Calculated properties

Formula  Space group  Theory  Cell volume per atom [Å³ per atom]
W9VNb2  Immm, no. 71  PBEsol  15.7
AlMoN2  P3m1, no. 156  r2SCAN  11.1
InSb2  P6/mmm, no. 191  r2SCAN  27.9
Pb2BaTe3  C2/m, no. 12  PBEsol  36.2
BiCaSbO6  P312, no. 149  SCAN  14.0
Rh3V2  Immm, no. 71  MACE-MPA-0 (machine-learned potential)  13.8
AlAuSc  P-62c, no. 190  r²SCAN+D3(BJ)-ATM  18.2
V2TaSi6  C222, no. 21  PBEsol  13.1